According to r2SCAN, Dy2InGe2 (P4/mbm) has a 400–700 nm absorption cross section per volume of a sphere in water in the small-particle limit of 12 μm²/μm³ and a 700–1350 nm absorption cross section per volume of a sphere in water in the small-particle limit of 4.5 μm²/μm³.

At the r²SCAN+rVV10 level, La2Al2Se (R-3m) shows a 400–700 nm absorption cross section per volume of a sphere in water in the small-particle limit of 23 μm²/μm³ and a 700–1350 nm absorption cross section per volume of a sphere in water in the small-particle limit of 6.7 μm²/μm³.

According to r2SCAN, SrCa2Cu6 (P6/mmm) has a 400–700 nm absorption cross section per volume of a sphere in water in the small-particle limit of 24 μm²/μm³ and a 700–1350 nm absorption cross section per volume of a sphere in water in the small-particle limit of 9.0 μm²/μm³.

According to r2SCAN, Y4MgCu3 (Pmmm) has a 400–700 nm absorption cross section per volume of a sphere in water in the small-particle limit of 25 μm²/μm³ and a 700–1350 nm absorption cross section per volume of a sphere in water in the small-particle limit of 8.1 μm²/μm³.

At the r2SCAN level, Nd2Tl (P63/mmc) shows a 400–700 nm absorption cross section per volume of a sphere in water in the small-particle limit of 16 μm²/μm³ and a 700–1350 nm absorption cross section per volume of a sphere in water in the small-particle limit of 5.8 μm²/μm³.

According to r2SCAN, HfMnGa2 (P4/mmm) has a 400–700 nm absorption cross section per volume of a sphere in water in the small-particle limit of 14 μm²/μm³ and a 700–1350 nm absorption cross section per volume of a sphere in water in the small-particle limit of 4.9 μm²/μm³.

According to r2SCAN, W3Fe (Cmmm) has a 400–700 nm absorption cross section per volume of a sphere in water in the small-particle limit of 11 μm²/μm³ and a 700–1350 nm absorption cross section per volume of a sphere in water in the small-particle limit of 4.4 μm²/μm³.

At the r2SCAN level, Sc2RhPt (P4/mmm) shows a 400–700 nm absorption cross section per volume of a sphere in water in the small-particle limit of 27 μm²/μm³ and a 700–1350 nm absorption cross section per volume of a sphere in water in the small-particle limit of 5.5 μm²/μm³.